According to rev-vdW-DF2, the reaction Ir(MeCp)(chd)* → Ir(cyclo[C(CH2)CHCHCHCH])(chd)* + H* on Ir(111) precovered with 5.6 CO per nm² (1.61 nm² cell, chd: 1,3-cyclohexadiene) has a TS C···H distance (bond cleavage) of 1.46 Å, an imaginary frequency of the transition state (magnitude, rigid slab) of 834 1/cm, a q_Bader(ads) at the TS of 0.42 e and a zero-point energy correction to the forward activation energy of -0.14 eV. At the rev-vdW-DF2 level, the reaction Mo(CH2CHCHCH2)3* + O* → Mo(CH2CHCHCH2)2(CH2CHCCH2)* + OH* on Mo(110) precovered with 9.1 O per nm² (slab cell with a surface area of 1.75 nm²) shows a TS C···H distance (bond cleavage) of 1.42 Å, a TS H···O distance (bond formation) of 1.28 Å, an imaginary frequency of the transition state (magnitude, rigid slab) of 1407 1/cm, a q_Bader(ads) at the TS of -1.82 e and a zero-point energy correction to the forward activation energy of -0.15 eV. According to rev-vdW-DF2, the reaction chd* → cyclo[CH2CHCHCHCHCH]* + H* on Ru(0001) precovered with 7.9 CO per nm² (1.02 nm² cell, chd: 1,3-cyclohexadiene) has a TS C···H distance (bond cleavage) of 1.44 Å, an imaginary frequency of the transition state (magnitude, rigid slab) of 726 1/cm, a q_Bader(ads) at the TS of -0.05 e and a zero-point energy correction to the forward activation energy of -0.09 eV. According to rev-vdW-DF2, CH3NH* dissociation to CH2NH* and H* on Mo/Si-terminated t-MoSi2(110) has a TS C···H distance (bond cleavage) of 1.66 Å, an imaginary frequency of the transition state (magnitude, rigid slab) of 870 1/cm, a q_Bader(ads) at the TS of -0.80 e and a zero-point energy correction to the forward activation energy of -0.16 eV. At the rev-vdW-DF2 level, the bond-breaking step that turns adsorbed CH3CC into adsorbed CH2CC plus hydrogen adatom on Si/Ti-terminated Ti5Si3(0001) (remark: the program warned about an electronic state) shows a TS C···H distance (bond cleavage) of 1.79 Å, an imaginary frequency of the transition state (magnitude, rigid slab) of 740 1/cm, a q_Bader(ads) at the TS of -2.27 e and a zero-point energy correction to the forward activation energy of -0.19 eV. According to rev-vdW-DF2, the reaction CHCHCHCHCHC* → CHCCHCHCHC* + H* on Al/Ru-terminated RuAl(110) has a TS C···H distance (bond cleavage) of 1.36 Å, an imaginary frequency of the transition state (magnitude, rigid slab) of 408 1/cm, a q_Bader(ads) at the TS of -1.77 e and a zero-point energy correction to the forward activation energy of -0.14 eV. According to rev-vdW-DF2, Rh(100): cyclo[C(CHCHO)CHCHCHCH]* → cyclo[C(CHCO)CHCHCHCH]* + H* has a TS C···H distance (bond cleavage) of 1.56 Å, an imaginary frequency of the transition state (magnitude, rigid slab) of 764 1/cm, a q_Bader(ads) at the TS of -0.51 e and a zero-point energy correction to the forward activation energy of -0.14 eV. At the rev-vdW-DF2 level, the reaction CH2C* → CHC* + H* on Al/Cu-terminated η2-CuAl(001) (axes b < c < a) shows a TS C···H distance (bond cleavage) of 1.54 Å, an imaginary frequency of the transition state (magnitude, rigid slab) of 819 1/cm, a q_Bader(ads) at the TS of -1.59 e and a zero-point energy correction to the forward activation energy of -0.19 eV.